{"formula": "4H-silicon carbide", "case": "B substitutional on C neighboring an Al substitutional on Si, 4H, q = 0, sites: C (4 Si at 1.89 Å) and Si (4 C at 1.89–1.90 Å)", "xc": "r2SCAN", "remark": "such values missed their lab check; the frozen core may make Si's shifts 10 to 20% too large", "Si 2p BE(defective) − BE(pristine), initial state only, 2-atom mean for the lower-valued of 2 kinds of site at 2.4 Å from the defect centre [eV]": -0.42, "initial-state Si 2p core-level binding energy shift relative to the pristine crystal for an atom 2.4 Å from the defect center (higher value of 2 inequivalent site types at that distance) [eV]": -0.36, "ΔEB(Si 2p) w.r.t. perfect bulk (initial-state approx., 1 atom, 3.3 Å from defect center) [eV]": -0.11, "initial-state EB(defective) − EB(pristine) for Si 2p, averaged over 2 atoms 3.7 Å from the defect center [eV]": -0.05, "silicon 2p initial-state core-level shift (CLS) in binding energy with respect to the pristine crystal, for the one atom with the lower value among 2 inequivalent types 3.9 Å from the center of the defect [eV]": 0.01, "initial-state Si 2p core-level binding energy shift relative to the pristine crystal for an atom 3.9 Å from the defect center (higher value of 2 inequivalent site types at that distance) [eV]": 0.08}